Computed values

[PW91] (110) NbN surface (I4_1md, No. 109), 6.2 Å thin film: electron affinity = 2.8 eV